Formula; Symmetry; System; Method; Remark; Result
lanthanum copper oxide LaCuO2; P63/mmc, hexagonal; -; SevenNet-0 (machine-learned potential); -; wavenumber of the lowest-lying optical phonon at the Brillouin zone centre (negative if imaginary) 33.00 cm^-1
silver cobalt tin sulfide Ag2CoSnS4; I-4, tetragonal; ε_biax = +0.5% in the (001) plane; HSE06 hybrid DFT; -; "maximum local spin moment 2.577 μ_B; E_strain 0.180 meV atom⁻¹; mean in-plane normal stress in the tension-positive convention 0.258 GPa"
lutetium aluminum gallium nitride LuAl2GaN4; Cmmm, orthorhombic; -; DFT (PBEsol); -; "reciprocal of the direction-averaged inverse hole effective mass 0.583 m_e; Voigt–Reuss–Hill shear modulus 134.1 GPa; Hill Young's modulus E_H 335.6 GPa; Poisson's ratio (Voigt–Reuss–Hill average) 0.251; polycrystalline P-wave velocity 7.387 km s⁻¹"
BaSbAsO6; P-31m; -; mBJ; doubtful; reciprocal of the direction-averaged inverse hole effective mass 3.372 m_e
CdHg3S2Te3Zn; Pm, monoclinic; ε_biax = +0.5% in the (001) plane; SOGGA; -; volume 29.0 Å³ per atom
Ni2AgCu3Al2 intermetallic; R3m, rhombohedral; -; SG4; -; volume 12.4 Å³ per atom
titanium ruthenium germanide TiRu4Ge3; I4/mmm, tetragonal; -; r2SCAN meta-GGA; -; B_0 239 GPa
CFe2LaSi2Y; Cm, monoclinic; -; r2SCAN meta-GGA; -; volume 16.5 Å³ per atom